{"formula": "BaHCl2", "sg": "P2/m", "xc": "r2SCAN", "formation energy from the elements [eV atom⁻¹]": -2.19}
{"formula": "HfCu2In", "sg": "Fm-3m", "xc": "LDA", "remark": "doubtful: it includes the strain energy of another functional's geometry", "formation energy from the elements [eV atom⁻¹]": -0.21}
{"formula": "Ir4CuGa3", "sg": "I4/mmm", "xc": "PBEsol", "formation energy from the elements [eV atom⁻¹]": -0.30}
{"formula": "SrAg2SbAs", "sg": "P4/nmm", "xc": "r²SCAN+SOC", "remark": "doubtful: it includes the strain energy of another functional's geometry", "formation energy from the elements [eV atom⁻¹]": -0.49}
{"formula": "Fe3CoPt4", "sg": "P4/mmm", "xc": "r2SCAN", "formation energy from the elements [eV atom⁻¹]": -0.29}
{"formula": "LiMg3Rh4Zn4", "sg": "Cm", "xc": "r²SCAN+SOC", "remark": "doubtful: it includes the strain energy of another functional's geometry", "formation energy from the elements [eV atom⁻¹]": -0.39}
{"formula": "TiNi4P2", "sg": "P4_2/mnm", "xc": "HSE06", "remark": "doubtful: it includes the strain energy of another functional's geometry", "formation energy from the elements [eV atom⁻¹]": -0.72}
{"formula": "WMo2S3Te3", "sg": "Cm", "xc": "r²SCAN+rVV10", "formation energy from the elements [eV atom⁻¹]": -0.58}
{"formula": "SrAuP", "sg": "Pmmm", "xc": "MACE-MPA-0 (machine-learned potential)", "formation energy from the elements [eV atom⁻¹]": -0.80}
{"formula": "InGeS3", "sg": "P-31m", "case": "nanosheet, thickness 1 layer", "xc": "rVV10", "formation energy from the elements [eV atom⁻¹]": -0.47}
{"formula": "Na3Bi", "sg": "P-3c1", "xc": "HSE06", "formation energy from the elements [eV atom⁻¹]": -0.46, "experiment": "Na3Bi (P63/mmc): formation enthalpy = -190.5 kJ/mol, or -0.4936 eV/atom"}
{"formula": "CoNiCu4", "sg": "Cm", "xc": "LDA", "remark": "doubtful: it includes the strain energy of another functional's geometry", "formation energy from the elements [eV atom⁻¹]": 0.11}
{"formula": "Cd5SSe2Te2", "sg": "Cm", "xc": "PBEsol", "formation energy from the elements [eV atom⁻¹]": -0.49}
{"formula": "vacancy-ordered double perovskite Cs2SnBr6", "xc": "MACE-MPA-0+D3(BJ) (machine-learned potential)", "formation energy from the elements [eV atom⁻¹]": -1.58}
{"formula": "AuAg3", "sg": "Cmcm", "xc": "SevenNet-l3i5 (machine-learned potential)", "formation energy from the elements [eV atom⁻¹]": -0.03}
{"formula": "Ba3RuSb2O6", "sg": "P-3m1", "xc": "SCAN", "remark": "doubtful: it includes the strain energy of another functional's geometry", "formation energy from the elements [eV atom⁻¹]": -1.92}
{"formula": "LuGaO3", "sg": "R-3c", "xc": "r²SCAN+D3(BJ)-ATM", "formation energy from the elements [eV atom⁻¹]": -2.92}
{"formula": "PbGe3STe3", "sg": "Cm", "xc": "PBEsol", "formation energy from the elements [eV atom⁻¹]": -0.17}
{"formula": "Zr3Pt4As4", "sg": "I-42m", "xc": "HSE06", "formation energy from the elements [eV atom⁻¹]": -1.03}
{"formula": "Al2GaTe3", "sg": "C2/m", "xc": "PBEsol", "formation energy from the elements [eV atom⁻¹]": -0.25}
{"formula": "LuCuSi", "sg": "P6_3/mmc", "xc": "PET-MAD-S 1.6 (machine-learned potential)", "formation energy from the elements [eV atom⁻¹]": -0.69}
{"formula": "RhCo4", "sg": "P-6m2", "xc": "WC", "remark": "doubtful: it includes the strain energy of another functional's geometry", "formation energy from the elements [eV atom⁻¹]": 0.06}
{"formula": "TaO2I", "sg": "Cmcm", "case": "nanosheet, thickness 1 layer", "xc": "rev-vdW-DF2", "formation energy from the elements [eV atom⁻¹]": -2.36}
{"formula": "CuC2N3", "sg": "Cmcm", "xc": "r²SCAN+D3(BJ)-ATM", "remark": "doubtful: it includes the strain energy of another functional's geometry", "formation energy from the elements [eV atom⁻¹]": 0.29}
{"formula": "Y4InSe3", "sg": "I4/mmm", "xc": "PBEsol", "formation energy from the elements [eV atom⁻¹]": -1.52}
{"formula": "Zr2Sn", "sg": "I4/mmm", "xc": "GAM", "remark": "doubtful: it includes the strain energy of another functional's geometry", "formation energy from the elements [eV atom⁻¹]": -0.43}
{"formula": "Ca5AuZn4", "sg": "P4/mmm", "xc": "r2SCAN", "formation energy from the elements [eV atom⁻¹]": -0.34}
{"formula": "BeHg3Te4", "sg": "I-42m", "xc": "PBEsol", "formation energy from the elements [eV atom⁻¹]": -0.16}
{"formula": "Ba2SrAu3O6", "sg": "C2/m", "xc": "WC", "formation energy from the elements [eV atom⁻¹]": -1.45}
{"formula": "hexagonal YGaO3", "sg": "P6_3cm", "xc": "r2SCAN", "formation energy from the elements [eV atom⁻¹]": -3.04}
{"formula": "Sn5Pb3Se8", "sg": "Cm", "xc": "r²SCAN+rVV10", "remark": "doubtful: it includes the strain energy of another functional's geometry", "formation energy from the elements [eV atom⁻¹]": -0.54}
{"formula": "InGa2NAs2", "sg": "Imm2", "xc": "PET-OMat-S (machine-learned potential)", "formation energy from the elements [eV atom⁻¹]": -0.10}